DFT results

Compound, Symmetry, Method, "m*h,b [mₑ]", mh at 8° to the (001) plane normal [mₑ], Effective mass of holes at 8° to the a-axis [mₑ]
NaNi(SO4)F, C2/c, r2SCAN+U, 4.5, 4.6, 8.4